Computed values

DFT-r2SCAN run on luzonite-type AlGa3As4 finished: alloy formation enthalpy from the F-43m parent compounds AlAs and GaAs = 2.716 meV per atom